First-principles data

DFT-r2SCAN gives orthorhombic MnAu2 (space group Cmcm) a D(EF) with spin-orbit interaction of 0.31 per eV per atom. DFT-r2SCAN predicts that Ta7Mo (space group R-3m) has a D(EF) with spin-orbit interaction of 1.09 per eV per atom. DFT-r2SCAN predicts that Y2Au3Ga (space group Pmm2) has a D(EF) with spin-orbit interaction of 0.43 per eV per atom. DFT-r2SCAN predicts that monoclinic La3Ir2Ga3 (space group C2/m) has a D(EF) with spin-orbit interaction of 0.41 per eV per atom. DFT-r2SCAN gives orthorhombic Ti4RuIr3 (space group Fmmm) a D(EF) with spin-orbit interaction of 0.85 per eV per atom and an atomisation energy per atom including spin-orbit effects of 6.36 eV/atom. DFT-r2SCAN predicts that monoclinic FePt3Ga (space group C2/c) has a D(EF) with spin-orbit interaction of 0.42 per eV per atom. DFT-r2SCAN predicts that cubic HoPt3 (space group Pm-3m) has a D(EF) with spin-orbit interaction of 0.74 per eV per atom. DFT-r2SCAN predicts that NiIr3 (space group C2/m) has a D(EF) with spin-orbit interaction of 0.98 per eV per atom and an atomisation energy per atom including spin-orbit effects of 5.93 eV/atom. DFT-r2SCAN gives tetragonal HfZrPdAu (space group P4mm) a D(EF) with spin-orbit interaction of 0.48 per eV per atom. DFT-r2SCAN predicts that tetragonal InZrTe (space group P4/nmm) has a D(EF) with spin-orbit interaction of 0.47 per eV per atom. DFT-r2SCAN predicts that tetragonal MgPt2Cu (space group P4/mmm) has a D(EF) with spin-orbit interaction of 0.45 per eV per atom and an atomisation energy per atom including spin-orbit effects of 4.52 eV/atom. DFT-r2SCAN gives tetragonal MgNiIr4Ga2 (space group P4/mmm) a D(EF) with spin-orbit interaction of 0.35 per eV per atom. DFT-r2SCAN gives TiTa3Mo (space group Cm) a D(EF) with spin-orbit interaction of 1.01 per eV per atom. DFT-r2SCAN predicts that orthorhombic Mg6Rh5Au (space group Cmmm) has a D(EF) with spin-orbit interaction of 0.40 per eV per atom. DFT-r2SCAN predicts that tetragonal Y5Ag2Te (space group I4/mcm) has a D(EF) with spin-orbit interaction of 0.61 per eV per atom. r2SCAN+rVV10 predicts that cubic BiSb4S8 (space group F-43m) has a D(EF) with spin-orbit interaction of 0.72 per eV per atom.